First-principles data

| compound | symmetry | theory | heat of formation [eV per atom] |
|---|---|---|---|
| Li<sub>3</sub>Ga<sub>3</sub>Te<sub>2</sub>S<sub>4</sub> | I-42d | r²SCAN | -1.01 |
| Ti5Ga2N | I4/mmm | r²SCAN | -0.78 |
| TlPbBiMg<sub>3</sub>In<sub>2</sub>O<sub>12</sub> | R3 | r²SCAN | -1.76 |
| Ca4PbTi3O12 | P21/c | PBEsol | -2.87 |
| Ti<sub>2</sub>AlN MAX phase | - | r²SCAN | -1.29 |
| V<sub>6</sub>CN<sub>2</sub> | P312 | r²SCAN+rVV10 | -0.97 |
| NdMg2Pt | Cmcm | r²SCAN | -0.74 |
| Hg4InGa7O16 | Pmc21 | r²SCAN+rVV10 | -1.60 |
| LiPt<sub>2</sub>AlO<sub>6</sub> | R3 | r²SCAN | -1.48 |
| Ti<sub>2</sub>ReCo | Fm-3m | r²SCAN | -0.45 |
| Ta2Nb10SnC4P7 | P-6m2 | r²SCAN | -0.91 |
| ScTaNi2Al2 | Cmc21 | r²SCAN | -0.47 |